Computed values

Crystal; System; Functional; Remark; Result
InGaZnO4 (amorphous, low density, 4.75 g/cm³); "Zn atom (bonded to 4 O; 3.73 Å from the defect) at an O vacancy holding one H (charge +1; as H on metal; the missing O was bonded to 1 In, 1 Ga and 1 Zn; nearest metals Zn at 1.8 Å, Ga at 2.2 Å, In at 2.2 Å, Ga at 3.2 Å and Zn at 3.7 Å)"; DFT-r2SCAN; "such values missed their lab check; a learned potential made the glass"; "C_Q(⁶⁷Zn) -17.8 MHz; η (EFG) 0.76"
amorphous 1:3:6 indium-gallium-zinc oxide; Zn atom (bonded to 4 O at 1.89 to 2.07 Å), undefected host, quenched structure no. 2; HSE06 on r2SCAN geometries; "such values missed their lab check; a learned potential made the glass"; C_Q(⁶⁷Zn) 25.8 MHz
amorphous 1:1:2 indium-gallium-zinc oxide; "Zn atom (bonded to 4 O; to 5 O without the defect; 3.67 Å from the defect) at interstitial H (charge -1; as a hydroxyl; nearest metals Zn at 2.4 Å, Ga at 2.6 Å, Ga at 2.7 Å, Zn at 3.0 Å and Ga at 3.0 Å)"; LAK on r2SCAN geometries; "such values missed their lab check; a learned potential made the glass; metals trap two of the electrons, and in HSE06 such forms are almost never as stable as charge +1"; C_Q(⁶⁷Zn) -29.8 MHz
amorphous 1:1:4 indium-gallium-zinc oxide; "Zn atom (bonded to 3 O and 1 H; to 4 O without the defect; 1.73 Å from the defect) at an O vacancy holding one H (charge +1; as H on metal; the missing O was bonded to 1 Ga and 2 Zn; nearest metals Ga at 1.7 Å, Zn at 1.9 Å, Zn at 2.9 Å, Ga at 3.4 Å and Zn at 3.4 Å)"; HSE06 on r2SCAN geometries; "such values missed their lab check; a learned potential made the glass"; C_Q(⁶⁷Zn) -15.4 MHz
amorphous 2:1:2 indium-gallium-zinc oxide; Zn atom (bonded to 4 O at 1.85 to 2.04 Å), undefected host, quenched structure no. 4; DFT-r2SCAN; "such values missed their lab check; a learned potential made the glass"; "C_Q(⁶⁷Zn) -24.6 MHz; η (EFG) 0.37"
amorphous indium-zinc oxide (1:3 In:Zn); "Zn atom (bonded to 4 O; 3.46 Å from the defect) at interstitial H (charge -1; as a hydroxyl; nearest metals Zn at 2.4 Å, Zn at 2.4 Å, In at 2.5 Å, In at 2.6 Å and Zn at 3.4 Å)"; LAK on r2SCAN geometries; "such values missed their lab check; a learned potential made the glass; it may ionize in a larger cell; metals trap two of the electrons, and in HSE06 such forms are almost never as stable as charge +1"; C_Q(⁶⁷Zn) 27.4 MHz
amorphous Ga-Zn oxide (Ga:Zn = 1:1); "Zn atom (bonded to 4 O; 3.74 Å from the defect) at interstitial H (charge -1; as H on metal; nearest metals Zn at 1.7 Å, Zn at 1.9 Å, Zn at 2.3 Å, Zn at 2.8 Å and Zn at 3.0 Å)"; LAK on r2SCAN geometries; "such values missed their lab check; a learned potential made the glass; usually not the lowest form at this charge; includes a lasting rearrangement of the glass; the sign means little, as η is near 1"; C_Q(⁶⁷Zn) -21.4 MHz
amorphous gallium-zinc oxide (1:5 Ga:Zn); Zn atom (bonded to 4 O at 1.94 to 2.01 Å), undefected host, quenched structure no. 1; LAK on r2SCAN geometries; "such values missed their lab check; a learned potential made the glass"; C_Q(⁶⁷Zn) 21.6 MHz
amorphous gallium-zinc oxide (1:2 Ga:Zn); Zn atom (bonded to 4 O at 1.93 to 2.20 Å), undefected host, quenched structure no. 2; LAK on r2SCAN geometries; "such values missed their lab check; a learned potential made the glass"; C_Q(⁶⁷Zn) 30.6 MHz
amorphous 2:1:3 indium-gallium-zinc oxide; Zn atom (bonded to 4 O at 1.92 to 2.07 Å) (the 3rd highest in coupling of 3 such), undefected host, quenched structure no. 2; LAK on r2SCAN geometries; "such values missed their lab check; a learned potential made the glass"; C_Q(⁶⁷Zn) 16.2 MHz
amorphous 1:2:1 indium-gallium-zinc oxide; Zn atom (bonded to 4 O at 1.97 to 2.04 Å), undefected host, quenched structure no. 2; LAK on r2SCAN geometries; "such values missed their lab check; a learned potential made the glass"; C_Q(⁶⁷Zn) 19.9 MHz
amorphous 4:2:3 indium-gallium-zinc oxide; "Zn atom (bonded to 4 O; 1.82 Å from the defect) at an O vacancy (charge 0; the missing O was bonded to 3 In and 1 Zn; nearest metals In at 1.8 Å, Zn at 1.8 Å, In at 2.5 Å, In at 3.1 Å and Zn at 3.6 Å)"; LAK on r2SCAN geometries; "such values missed their lab check; a learned potential made the glass"; C_Q(⁶⁷Zn) 15.8 MHz